DFT results

crystal; space group; case; theory; remark; result
Zn2SbI; I-42d, #122; -; r2SCAN; -; "density 5.08 g/cm³; energy above competing phases 20 meV/atom; cohesive energy 1.97 eV/atom"
ilinskite (NaCu5O2(SeO3)2Cl3); -; -; r²SCAN+U with the gap of HSE06, with independent particles; -; "film's extinction coefficient k at 193 nm 0.33; film's refractive index n at 193 nm 2.00"
Tb3Ga8; C2/m, #12; -; r2SCAN; -; formation energy -0.64 eV/atom
In3Sb5O12; I-43m, #217; -; evGW0 from r²SCAN; -; least direct gap by evGW0 4.15 eV
CaRuGe; P4/nmm, #129; -; r2SCAN; -; "density 5.74 g/cm³; energy above competing phases -46 meV/atom; cohesive energy 4.69 eV/atom; states at Fermi level 0.33 per eV per atom"
La2Mg2Al15 (11-23) surface; R-3m, #166; -; r2SCAN; -; surface energy 0.92 J/m2
Cd2UO5; C2/c, #15; -; r2SCAN; -; electronic permittivity by r2SCAN 4.48
RbIn3O5; Pnma, #62; -; r²SCANh; -; "calculated least direct gap 2.95 eV; calculated band gap with spin-orbit coupling 2.93 eV; density 6.24 g/cm³; energy above competing phases -4 meV/atom"
Zr3GaC; Cmcm, #63; -; r2SCAN; -; volume 17.8 Å³/atom
Mg2InPN4; Pmn21, #31; -; DD-r²SCANH with spin-orbit coupling; -; calculated band gap 3.94 eV
V8O; I4/mmm, #139; temperature: 300; Boltzmann equation in r²SCAN; -; "mean width of the phonons, as a share of their frequency, at 300 K by the Boltzmann equation in r2SCAN 0.47 %; share of the lattice thermal conductivity that is tunnelling between modes at 300 K by the Boltzmann equation in r2SCAN 0.44 %"
Sb8Se3; R-3m, #166; -; rVV10; -; formation energy -0.11 eV/atom
SrCa3Sn4O12; Pm, #6; -; r2SCAN; -; volume 12.6 Å³/atom
ZnIn2SnP4; I-4, #82; temperature: 600, carriers: electrons, doping: 19; r2SCAN; -; "mobility of electrons at 600 K by AMSET along the second-best axis 599 cm²/(V s); share of polar phonons in the pure crystal's scattering of electrons at 600 K 94 %; rate at which polar phonons scatter electrons in the pure crystal at 600 K 21.4 per ps; mobility with 10¹⁹ electrons per cm³ at 600 K by AMSET 284 cm²/(V s); conductivity with 10¹⁹ electrons per cm³ at 600 K by AMSET 456 S/cm; peak power factor with electrons at 600 K by AMSET along the best axis 15.5 μW/(cm K²)"
BiSc3Te2; Immm, #71; -; r²SCAN, quasi-harmonic to first order; -; "mean linear thermal expansion at 300 K by r2SCAN 14.3 10⁻⁶/K; mean linear thermal expansion from 300 to 1000 K by r2SCAN 15.0 10⁻⁶/K; mean Grüneisen parameter at 300 K by r2SCAN 1.751; thermal pressure coefficient at 300 K by r2SCAN 2.72 MPa/K"
KSnO2; P21/c, #14; -; r²SCAN+rVV10, without spin-orbit coupling, over all directions; -; electron effective mass 0.86 m_e
BiInTe2; R-3m, #166; -; HSE06; without spin-orbit coupling; calculated band gap 0.00 eV
Cu2GeSe4; I-42m; -; r²SCAN+rVV10, from the Fermi surface; -; mean plasma frequency 3.42 eV
AsTeSe3; P21/m; (012) surface; r²SCAN+rVV10; perhaps lowered by a distortion; surface energy 0.16 J/m2
Y2CuGe4O12; P-1, #2; -; r2SCAN; -; "free path beyond which half of the heat is carried at 300 K by the Boltzmann equation in r2SCAN 23.9 nm; share of the heat-carrying phonons' scattering that is by four-phonon collisions at 300 K by the Boltzmann equation in r2SCAN 15.0 %"
Mn5B3; I4/mcm, #140; -; r²SCAN, for the best-conducting or the mean polarisation; above a zero of ε1 at 0.62 eV that is too damped to count; energy of the lowest plasmon for the best-conducting or the mean polarisation 23.62 eV
Ba2Cu2S3; C2/m, #12; -; HSE06; -; "calculated least direct gap 2.13 eV; calculated band gap with spin-orbit coupling 1.74 eV; density 4.51 g/cm³; energy above competing phases 50 meV/atom"
lanthanum diphosphide; Cc, #9; -; r2SCAN; -; bulk modulus 71 GPa
HoWC2; Pnma; -; r2SCAN; -; "ratio of the second-greatest to the greatest of the three principal plasma energies 0.87; share of sunlight that a flat surface absorbs 50 %; transmittance of daylight through a film 200 nm thick 0.00 %; plasmonic quality −ε1/ε2 at 555 nm 0.00; reflectance at 555 nm 47 %; contrast of the reflectance between polarisations at 555 nm 6 points"